C in Fd-3m, Nb on C's site, net spin 1 μB at charge 0 and 2 μB at charge -1 by DFT-HSE06 (remark: such values missed their lab check) -> PL band width W(0 K) for electron capture by the 0 state 0.16 eV, emission bandwidth at 0 K for hole capture by a center of charge -1 0.14 eV
2H-aluminum nitride, Au substitutional on Al (Au_Al), μ_tot(q = 0) = 2 μB, μ_tot(q = -1) = 1 μB by DFT-HSE06 (remark: such values missed their lab check) -> PL band width W(0 K) for electron capture by the 0 state 0.43 eV, emission bandwidth at 0 K for hole capture by a center of charge -1 0.41 eV
c-silicon, Zn-C pair (Zn_Si–C_i), total magnetic moment 0 μB for q = 0 and 1 μB for q = -1, metastable configuration at q = -1 by DD-r²SCAN (remark: it has rearranged away from the named sites; the same atoms are lower as another defect; such values missed their lab check) -> emission bandwidth at 0 K for hole capture by a center of charge -1 0.07 eV
beta-gallium(III) oxide in C2/m, Pd substitutional on Ga (Pd_Ga), Ga site, CN = 6 (O), d_avg = 2.00 Å, M = 1 μB (q = 0), 2 μB (q = -1) by DFT-HSE06 (remark: the host also self-traps holes; such values missed their lab check) -> emission bandwidth at 0 K for hole capture by a center of charge -1 0.55 eV
wurtzite gallium(III) nitride, B-Ca pair (B_Ga–Ca_Ga), μ_tot(q = +1) = 2 μB, μ_tot(q = 0) = 1 μB by HISS (remark: the same atoms are lower as another defect; such values missed their lab check) -> PL band width W(0 K) for electron capture by the +1 state 0.44 eV
baddeleyite-type hafnia, C-vacancy pair (C_O–Va_O), on O bonded to 4 Hf at 2.20 Å on average and O bonded to 3 Hf at 2.08 Å on average, magnetization 0 μB per cell at charge 0 and 1 μB per cell at charge -1 by DFT-r2SCAN (remark: the host also self-traps holes; such values missed their lab check) -> emission bandwidth at 0 K for hole capture by a center of charge -1 0.48 eV
4H-silicon carbide, Ge-Ti pair (Ge_Si–Ti_Si), hk configuration on Si sites, total magnetic moment 0 μ_B for q = 0 and 1 μ_B for q = -1 by HISS (remark: the pair isn't bound at some charges; such values missed their lab check) -> emission bandwidth at 0 K for hole capture by a center of charge -1 0.44 eV
α-aluminum oxide in R-3c, Li substitutional on Al (Li_Al), μ_tot(q = +1) = 1 μB, μ_tot(q = 0) = 0 μB by DD-r²SCAN (remark: such values missed their lab check) -> PL band width W(0 K) for electron capture by the +1 state 0.84 eV
ordered Hf0.5Zr0.5O2 in Pc, vacancy-vacancy pair (Va_O–Va_O), O sites coordinated by 2 Hf + 1 Zr (mean bond 2.11 Å) and by 2 Hf + 2 Zr (mean bond 2.19 Å), magnetic moment 1 μB for q = +3 and 0 μB for q = +2, q = +3 in its metastable geometry by DFT-r2SCAN (remark: one charge is never the lowest (negative U); the pair isn't bound at some charges; such values missed their lab check) -> PL band width W(0 K) for electron capture by the +3 state 0.46 eV
cubic yttria in Ia-3, Ge substitutional on Y (Ge_Y), Y site, CN = 6 (O), d_avg = 2.28 Å, M = 1 μB (q = -2), 0 μB (q = -3) by DFT-HSE06 (remark: the host also self-traps holes; such values missed their lab check) -> emission bandwidth at 0 K for hole capture by a center of charge -3 0.49 eV
zincite (zinc(II) oxide), Ag-vacancy pair (Ag_Zn–Va_Zn), μ_tot(q = -1) = 0 μB, μ_tot(q = -2) = 1 μB by HISS (remark: a lower electronic state was found; such values missed their lab check) -> PL band width W(0 K) for electron capture by the -1 state 0.45 eV, emission bandwidth at 0 K for hole capture by a center of charge -2 0.39 eV
cubic Sc2O3 in Ia-3, interstitial H, net spin 1 μB at charge 0 and 0 μB at charge -1 by DD-r²SCAN (remark: one charge is never the lowest (negative U); such values missed their lab check) -> PL band width W(0 K) for electron capture by the 0 state 0.70 eV, emission bandwidth at 0 K for hole capture by a center of charge -1 0.63 eV